formula; case; theory; remark; areal density of Hf(film)–N(electrode) contacts [per nm²]; minimum distance between Hf in the film and N in the electrode [angstrom]; mean separation of film Hf and electrode N atoms in contact across the interface [angstrom]; areal density of Zr(film)–N(electrode) contacts [per nm²]; minimum distance between Zr in the film and N in the electrode [angstrom]; mean separation of film Zr and electrode N atoms in contact across the interface [angstrom]
orthorhombic (Pca2_1) Hf₀.₅Zr₀.₅O₂(001) ferroelectric capacitor with N-terminated TiN(111) electrodes at zero bias; 8 cation planes thick, ordered alloy, rock-salt TiN strained to fit the film, abrupt single-domain model, polarization counted from cubic fluorite, with 1 O removed for each outermost cation at its top interface, polarized away from the top interface, at the interface that the polarization points away from; r2SCAN+rVV10; not checked against measurements; 8.8; 2.12; 2.35; 8.8; 2.13; 2.36